We ran r2SCAN+rVV10 on the etch step (*Si)3Si(CH3) + HCl(g) → (*Si)3SiCl + CH4(g) (HCl replacing CH3) on fully CH3-capped Si(111) (1:1 ratio of CH3 to top-layer Si) (1.15 nm² surface cell) and found that its Si-Cl distance at the transition state (a bond that the reaction forms) is 3.55 Å, its C-H distance at the transition state (a bond that the reaction forms) is 1.12 Å, its scissile Cl–H bond length in the transition structure is 2.19 Å and its scissile Si–C bond length in the transition structure is 2.67 Å. We ran r2SCAN+rVV10 on the etch step (*Ge)SiH3 + HCl(g) → *GeH + SiH3Cl(g) (HCl breaking the last Si-Ge back bond) on Ge(111), with one H on each top Ge atom (1.25 nm² cell) and found that its Si-Cl distance at the transition state (a bond that the reaction forms) is 2.71 Å, its Ge-H distance at the transition state (a bond that the reaction forms) is 1.79 Å, its scissile Cl–H bond length in the transition structure is 1.89 Å, its scissile Si–Ge bond length in the transition structure is 2.71 Å and its ν_imag(TS) (lower bound) is 461 cm-1.